DFT results

At the r2SCAN+rVV10 level, the band of the Si-O stretch of OH bonded to Hf and Si (one mode per cell) at the reacting site after the step Hf-O-H* + GaMe3 → Hf-O-GaMe2* + CH4 (earlier: HfCl4 binds at O-H and loses Cl as HCl, then H2O replaces the grafted group's Cl with OH, releasing HCl (three times)) on α-cristobalite SiO₂(101) slab bearing 4.9 single silanols (≡Si-OH) per square nanometer of surface (supercell cross-section 1.6 nm²) (remark: the product may have lower forms) shows a ⟨d⟩ of the stretching bonds of 1.669 angstrom and a k_∥ (Cartesian, interatomic, along the bond) of 19.6 eV/Å². According to r2SCAN+rVV10, the band of the O-H stretch of weakly hydrogen-bonded OH bonded to two Zn (one mode per cell) at the reacting site before the step O-HfCl3* + H2O → O-HfCl2(OH)* + HCl (earlier: HfCl4 binds at O-H and loses Cl as HCl) on amorphous InGaZnO4 with 6.9 OH per nm² (1.2 nm² cell) (remark: one small patch, and a learned potential made the glass; other bonds also changed, which the equation doesn't show) has a ⟨d⟩ of the stretching bonds of 0.967 angstrom, a k_∥ (Cartesian, interatomic, along the bond) of 47.7 eV/Å² and a H···Cl hydrogen-bond length of 2.58 angstrom. According to rev-vdW-DF2, the band of the antisymmetric Si-N stretch of NH bonded to two Si (one mode per cell) at the reacting site after the step N-H* + HfBr4 → N-HfBr3* + HBr on β-Si3N4(0001) with 6.0 NH2 and 6.0 NH per nm² (1.5 nm² cell) (remark: the product may have lower forms) has a ⟨d⟩ of the stretching bonds of 1.713 angstrom. According to PBEsol, the band of the antisymmetric N-C stretch of CH3 bonded to N (3 modes per cell) at the reacting site after the step O-H* + Hf(NMe2)4 → O-Hf(NMe2)3* + HNMe2 on hydroxylated MgO(111), with 13.1 bridging OH per nm² (0.9 nm² cell) (remark: the product may have lower forms) has a ⟨d⟩ of the stretching bonds of 1.443 angstrom.